bixbyite In2O3, vacancy-hafnium pair (VIn–HfIn), charge -1, spin 1/2, on the In site with 6 O at a mean 2.18 Å and the In site with 6 O at a mean 2.19 Å, about C1 symmetry, nucleus: In with 6 O at 2.06 to 2.30 Å, 2.3 Å from the atom with the most spin by HSE (remark: this charge is never the stable one; the isotropic part lacks core polarization) => isotropic part of the ¹¹⁵In hyperfine interaction -141 MHz, anisotropic ¹¹⁵In hyperfine interaction constant b (A∥ = a + 2b) -1.87 MHz